DFT results

Calculations on a nearest-neighbor Cu_Zn–Al_Zn pair in zincite (OZn) (charge +1, spin 1/2, about Cs symmetry, nucleus: Zn with 4 O at 1.96 to 1.97 Å, 3.28 Å from the atom with the most spin, mean of 2 alike) with HSE06 hybrid DFT yield a ⁶⁷Zn quadrupolar coupling constant C_Q of 2.51 MHz, an electric field gradient asymmetry parameter of 0.89 and an integrated spin magnetization in the atom's Voronoi volume of -0.001 electrons.